transition-state theory on r2SCAN+rVV10 gives the reaction O-H* + Ru(tmm)(CO)3 → O-Ru(CO)3(tmm·H)* (Ru(tmm)(CO)3 = tricarbonyl(trimethylenemethane)ruthenium) at a full inhibitor layer of butanoic acid (bound by nPrCOOH + OH* → C4H7O2* + H2O; 0.7 per nm²) on methylated amorphous SiO2 (a model of SiOCH), with 2.8 Si-CH3 and 1.4 OH per nm² (1.45 nm² cell, gas at 10 Pa) (remark: not checked against measurements; one patch of a glass that a learned potential made; the slab may have a lower form; with estimated vibrations) a log10 of the prefactor of the reaction from the adsorbed state in s⁻¹ at 250 °C of 13.1 and a base-10 logarithm of the unimolecular rate constant from the adsorbed state in s⁻¹ at 250 °C of -11.7. transition-state theory on r2SCAN+rVV10 gives the reaction [C4H11N]* + HfCl4 → [C4H11N]·HfCl4* at a full inhibitor layer of butylamine (bound by BuNH2 → C4H11N*; 1.7 per nm²) on NH2/NH-terminated amorphous Si3N4 (4.3 NH2/nm², 4.3 NH/nm²) (1.16 nm² cell, gas at 10 Pa) (remark: not checked against measurements; an unconfirmed saddle; its edge-sharing tetrahedra may be unusually reactive; one patch of a glass that a learned potential made; the reference layer relaxed to a lower form; the slab has a lower form; with estimated vibrations) a log10 of the prefactor of the reaction from the adsorbed state in s⁻¹ at 250 °C of 13.1 and a base-10 logarithm of the unimolecular rate constant from the adsorbed state in s⁻¹ at 250 °C of -2.6. transition-state theory on r2SCAN+rVV10 gives the reaction [C2H3O2]* + Ta(NMe2)5 → NMe2* + [C2H3O2]Ta(NMe2)4* (Ta(NMe2)5 = pentakis(dimethylamido)tantalum) at a full inhibitor layer of acetic acid (bound by AcOH → C2H3O2* + ½ H2; 7.4 per nm²) on clean W(110) (1.48 nm² cell, gas at 10 Pa) (remark: not checked against measurements; a surface atom is drawn up, over an unknown barrier; from a constrained structure, not a true saddle; with estimated vibrations) a log10 of the prefactor of the reaction from the adsorbed state in s⁻¹ at 250 °C of 9.6 and a base-10 logarithm of the unimolecular rate constant from the adsorbed state in s⁻¹ at 250 °C of -66.6. transition-state theory on r2SCAN+rVV10 predicts that the reaction SiMe(NMe2)3 → SiMe(NMe2)2* + NMe2* (SiMe(NMe2)3 = tris(dimethylamino)(methyl)silane) on bare Cu(111) (0.88 nm² cell, gas at 10 Pa) (remark: this method missed its lab check on sticking probabilities; crowded by its periodic images; with estimated vibrations) has a log10 of the prefactor of the reaction from the adsorbed state in s⁻¹ at 250 °C of 14.6 and a base-10 logarithm of the unimolecular rate constant from the adsorbed state in s⁻¹ at 250 °C of 1.0. transition-state theory on r2SCAN+rVV10 gives the reaction MoCl5 → MoCl4* + Cl* at a full inhibitor layer of ethanethiol (bound by EtSH → C2H5S* + ½ H2; 5.9 per nm²) on clean Mo(110) (1.54 nm² cell, gas at 10 Pa) (remark: not checked against measurements; each molecule is taken to wait as the bound ion; from a constrained structure, not a true saddle; the adsorbed precursor is ionized, so this holds only at about one per cell; the inhibitors move aside, over an unknown barrier; the top may be a constrained point on the way into the layer; with estimated vibrations) a log10 of the prefactor of the reaction from the adsorbed state in s⁻¹ at 400 °C of 12.4 and a base-10 logarithm of the unimolecular rate constant from the adsorbed state in s⁻¹ at 400 °C of 2.0. transition-state theory on r2SCAN+rVV10 gives the reaction BuSH → SBu* + H* (by S-H scission; BuSH = butanethiol) on hydroxylated m-ZrO2(-111) with 4.5 bridging OH/nm² (1.33 nm² cell, gas at 10 Pa) (remark: this method missed its lab check on sticking probabilities; includes a rearrangement of the surface) a log10 of the prefactor of the reaction from the adsorbed state in s⁻¹ at 250 °C of 12.9 and a base-10 logarithm of the unimolecular rate constant from the adsorbed state in s⁻¹ at 250 °C of 11.7. transition-state theory on r2SCAN+rVV10 gives the reaction Ru(EtCp)(NC4H4) → Ru(EtCp)* + NC4H4* (Ru(EtCp)(NC4H4) = (ethylcyclopentadienyl)(pyrrolyl)ruthenium) at a full inhibitor layer of butanethiol (bound by BuSH → C4H9S* + ½ H2; 5.7 per nm²), less one molecule per cell, on clean Ru(0001) (1.57 nm² cell, gas at 10 Pa) (remark: not checked against measurements; an unconfirmed saddle; the inhibitors move aside, over an unknown barrier; the top may be a constrained point on the way into the layer; with estimated vibrations) a log10 of the prefactor of the reaction from the adsorbed state in s⁻¹ at 250 °C of 12.9 and a base-10 logarithm of the unimolecular rate constant from the adsorbed state in s⁻¹ at 250 °C of -12.3. transition-state theory on r2SCAN+rVV10 gives the reaction [C4H10O3Si]H* + MoCl5 → [C4H10O3Si]MoCl4* + HCl at a full inhibitor layer of butyltrihydroxysilane (bound by Si(nBu)(OH)3 + OH* → SiC4H11O3* + H2O; 3.6 per nm²), less one molecule per cell, on amorphous Al2O3 film surface with an areal OH density of 7.2/nm² (1.11 nm² cell, gas at 10 Pa) (remark: not checked against measurements; one patch of a glass that a learned potential made; the reference layer relaxed to a lower form; the slab has a lower form; with estimated vibrations) a log10 of the prefactor of the reaction from the adsorbed state in s⁻¹ at 400 °C of 13.2 and a base-10 logarithm of the unimolecular rate constant from the adsorbed state in s⁻¹ at 400 °C of 6.3. transition-state theory on r2SCAN+rVV10 gives the reaction O-H* + HfCp2Me2 → O-Hf(C5H5)Me2* + CpH (HfCp2Me2 = bis(cyclopentadienyl)dimethylhafnium) at a full inhibitor layer of (dimethylamino)trimethylsilane (bound by SiMe3(NMe2) + H* → SiC3H9* + C2H7N; 2.5 per nm²) on amorphous HfO2 film surface with an areal OH density of 6.7/nm² (1.19 nm² cell, gas at 10 Pa) (remark: not checked against measurements; from a constrained structure, not a true saddle; one patch of a glass that a learned potential made; with estimated vibrations) a log10 of the prefactor of the reaction from the adsorbed state in s⁻¹ at 250 °C of 11.3 and a base-10 logarithm of the unimolecular rate constant from the adsorbed state in s⁻¹ at 250 °C of -12.5. transition-state theory on r2SCAN+rVV10 predicts that the reaction [C5HF6O2]* + Ru(tmm)(CO)3 → [C5HF6O2]Ru(tmm)(CO)2* + CO (Ru(tmm)(CO)3 = tricarbonyl(trimethylenemethane)ruthenium) at a full inhibitor layer of hexafluoroacetylacetone (enol) (bound by Hhfac → C5HO2F6* + ½ H2; 2.8 per nm²), less one molecule per cell, on clean TiN(100) (1.78 nm² cell, gas at 10 Pa) (remark: not checked against measurements; a structure isn't fully relaxed; from a constrained structure, not a true saddle; its electronic state is in doubt; with estimated vibrations) has a log10 of the prefactor of the reaction from the adsorbed state in s⁻¹ at 250 °C of 11.3 and a base-10 logarithm of the unimolecular rate constant from the adsorbed state in s⁻¹ at 250 °C of -18.1. transition-state theory on r2SCAN+rVV10 gives the reaction O-H* + Ru(tmm)(CO)3 → O-Ru(CO)3(tmm·H)* (Ru(tmm)(CO)3 = tricarbonyl(trimethylenemethane)ruthenium) at a full inhibitor layer of butylphosphonic acid (bound by BuPO3H2 + OH* → PC4H10O3* + H2O; 3.4 per nm²) on amorphous TiO2 film surface with an areal OH density of 4.1/nm² (1.46 nm² cell, gas at 10 Pa) (remark: not checked against measurements; from a constrained structure, not a true saddle; one patch of a glass that a learned potential made; with estimated vibrations) a log10 of the prefactor of the reaction from the adsorbed state in s⁻¹ at 250 °C of 12.7 and a base-10 logarithm of the unimolecular rate constant from the adsorbed state in s⁻¹ at 250 °C of -43.7. transition-state theory on r2SCAN+rVV10 predicts that the reaction HfCl4 → HfCl3* + Cl* at a full inhibitor layer of acetylacetone (enol) (bound by Hacac → C5H7O2* + ½ H2; 2.4 per nm²) on bare Pt(111) (1.67 nm² cell, gas at 10 Pa) (remark: not checked against measurements; with estimated vibrations) has a log10 of the prefactor of the reaction from the adsorbed state in s⁻¹ at 250 °C of 13.1 and a base-10 logarithm of the unimolecular rate constant from the adsorbed state in s⁻¹ at 250 °C of 3.8.